* ZrTi5S8 (space group Cmmm, no. 65), uniaxially strained by -3% along [001]: optB88-vdW mean density of states in a window of roughly ±0.4 eV centred on EF 0.745 states/eV per atom
* MgYRh2Sn2 (space group P-3m1, no. 164): DFT (PBEsol) (remark: without LO-TO splitting) highest phonon wavenumber at q = 0 (without LO–TO splitting) 284 cm^-1
* La4PdO7 (space group C2/m, no. 12): r2SCAN meta-GGA mh* (harmonic average over directions) 1.925 mₑ
* Ti3Ag3Pd2 (space group R-3m, no. 166): PBEsol+SOC net magnetization 0.1 μ_B/atom
* Mo2O2ICl7 (space group P1, no. 1), under biaxial strain of +0.75% in the (100) plane: vdW-DF2 calculated Eg 0.6 eV
* C2H6Zn (space group P2_1/c, no. 14): HSE06+D3 CBM effective mass 0.66 mₑ
* Al2GaP2As (space group Immm, no. 71), at 10 GPa: MS-PBEl calculated Eg 0.0 eV
* Ni3CuAl6 (space group P3m1, no. 156): DFT-LDA (remark: doubtful: it includes the strain energy of another functional's geometry) E_f -0.6 eV/atom
* IrSn2 (space group Fm-3m, no. 225): HSE12s elastic stiffness c44 35.28 GPa, Poisson's ratio (Voigt–Reuss–Hill average) 0.373, longitudinal wave velocity of the polycrystalline aggregate 4.071 km s⁻¹, transverse wave speed cT in a polycrystalline solid 1.833 km s⁻¹, ΘD (elastic) 222.6 K
* Ru3ZnSi2 (space group P4/mmm, no. 123), at 9 GPa: DFT (PBEsol) mean density of states in a window of roughly ±0.2 eV centred on EF 0.609 states/eV per atom
* RuCo2NiGe2 (space group P3m1, no. 156), at the lattice parameters of RuCo2NiSi2: r2SCAN meta-GGA calculated Eg 0.0 eV
* AcRuCoO6 (space group P312), -3% biaxial strain in the (10-10) plane: DFT (PBEsol) mean atomic volume 12 Å³/atom
* Mo3VS3Se5 (space group P3m1, no. 156): DFT-LDA (remark: doubtful: it includes the strain energy of another functional's geometry) E_f -0.8 eV/atom
* Ta4SnC2Se (space group P-6m2, no. 187), uniaxially strained by +1.5% along [1-100]: DFT (PBEsol) mean atomic volume 15 Å³/atom
* TbPtAs (space group F-43m, no. 216): BEEF-vdW (remark: without LO-TO splitting) highest phonon wavenumber at q = 0 (without LO–TO splitting) 144 cm^-1
* Ge8Cd2SeS5Te4 (space group Cm): HSE06 hybrid DFT calculated lowest direct band-gap energy E_dir 1.273 eV
* Ag2UO4 (space group I4/mmm, no. 139): HSE06 hybrid DFT calculated Eg 2.6 eV
* VInF3 (space group Pm-3m, no. 221): r2SCAN+rVV10 CBM effective mass 0.41 mₑ
* Mg2Cd5STe6 (space group Cm, no. 8), uniaxially strained by -2% along [010]: PET-OMAD-S (machine-learned potential) strain energy 1.605 meV/atom, longitudinal stress in uniaxial tension (+) or compression (−) -0.790 GPa
* Cs2PdHgBr6 (space group I4/mmm, no. 139): LAK median ħω of optical transitions 3.656 eV
* Pd3NiAu2 (space group P4/mmm, no. 123), spins antiparallel between neighbouring (110) planes: r2SCAN meta-GGA net magnetization 0.0 μ_B/atom
* A15 Mo3Si, under biaxial strain of -3% in the (001) plane: r2SCAN meta-GGA (remark: doubtful) mean density of states in a window of roughly ±0.2 eV centred on EF 0.457 states/eV per atom
* CaIr2In2 (space group P21/m): rMS-RPBEl mean atomic volume 22 Å³/atom
* Si3CO8 (space group C2, no. 5): r2SCAN meta-GGA ΘD (elastic) 468.7 K
* C7H8O2S (space group P-1, no. 2): HSE06+D3 CBM effective mass 2.71 mₑ
* SnGe6Se3Te4 (space group R3m, no. 160): rev-vdW-DF2 (remark: doubtful: the gap is so narrow that the bands may be inverted) CBM effective mass 0.36 mₑ
* H4FeNBr3 (space group P6_3, no. 173): PBEsol+SOC largest on-site spin moment 3.454 Bohr magnetons, magnitude of the largest atomic orbital magnetic moment 0.295 Bohr magnetons
* Nb4Zn3 (space group P6/mmm, no. 191): WC mean density of states in a window of roughly ±0.2 eV centred on EF 0.547 states/eV per atom
* Zn2SSe (space group Cmc2_1, no. 36): DFT (PBEsol) mean atomic volume 21 Å³/atom
* NaHSe (space group P4/nmm, no. 129): r2SCAN+D3(BJ) CBM effective mass 0.44 mₑ
* In2GaAs3 (space group C2/m), at 3 GPa: r2SCAN meta-GGA mean density of states in a window of roughly ±0.4 eV centred on EF 0.281 states/eV per atom
* Pb5STe2Se2 (space group Imm2, no. 44), uniaxially strained by +1% along [010]: DFT (PBEsol) calculated Eg 0.2 eV